PBEsol predicts that K2Ca2BiAs (space group P4mm, #99) has a volume of 36 Å³ per atom.